Computed values

Formula, Symmetry, System, Theory, Result
LuLi3O3, R-3, (0001) facet, r2SCAN, semilocal ionisation energy 3.97 eV; semilocal electron affinity -1.12 eV
As2SO6, P21212, -, r2SCAN+rVV10, net moment 0.0 μB per atom
ZrAg2F7, Cmcm, -, r2SCAN+rVV10, volume 15 Å³ per atom
Sb8Te3, R-3m, -, r2SCAN+rVV10, volume 32 Å³ per atom
Co2TiB4, Immm, (112) facet, RPBE, adsorption energy of O by RPBE -1.11 eV; adsorption energy of C by RPBE 2.27 eV; adsorption energy of C less that of O by RPBE 3.383 eV
Na4Ge2Te5, P-1, -, HSE06, calculated least direct gap 1.77 eV
In15LaTe8Se16, Cm, -, HSEsol, calculated band gap with spin-orbit coupling 2.03 eV; density 4.94 g/cm³; energy above competing phases 45 meV/atom
KTaO3, Pm-3m, -, "the study of doping limits (r2SCAN, against HSE06's band edges)", p-type doping limit above the valence-band top 0.91 eV; n-type doping limit below the conduction-band bottom -1.26 eV